First-principles data

| Formula | Case | Functional | Remark | Result |
|---|---|---|---|---|
| Ge dangling bond backed by two Si and one Ge near the interface of SiO2 on relaxed Si0.25Ge0.75(001) | 1.4 Å into the Si0.25Ge0.75 from interface 1, total charge 0, reaction: Ge• + HCl → Ge-Cl + H | r2SCAN | one path at one site in one model; the released atom ends up bonded, not free; only H's modes are counted; not checked against measurements | zero-point energy correction to the forward activation energy, with hydrogen -0.138 eV; zero-point vibrational energy (ZPVE) correction to the forward barrier height, deuterium case -0.098 eV; ΔZPE of the reverse barrier with hydrogen -0.115 eV; ZPE(transition state) − ZPE(final state) for deuterium -0.081 eV; ZPE correction to ΔE_rxn with ordinary hydrogen (protium) -0.023 eV; difference in zero-point energy between products and reactants, with deuterium -0.016 eV |
| surface reaction SiBrCH3_ads → CH3_ads + SiBr_ads over Mo(110) | - | rev-vdW-DF2 | - | ΔE_ZPE‡ for the forward reaction -0.04 eV |